First-principles data

Crystal  Symmetry  Case  Method  Ionization potential [eV]
CdHg$_{2}$Zn$_{2}$Te$_{5}$  R3m  (010) surface, 8.9-Å-thick slab  mBEEF  5.49
SrMgZn2Si2  P-3m1  (11-20) surface, 4.2 Å film  MS-PBEl  3.72
Fr$_{2}$PtH$_{2}$  I4/mmm  (100) surface, 4.4-Å-thick slab  MS-PBEl  2.17
ordered K$_{1.5}$Na$_{1.5}$Bi  P3m1  (11-20) surface, 11.3-Å-thick slab  GGA-PBEsol  3.01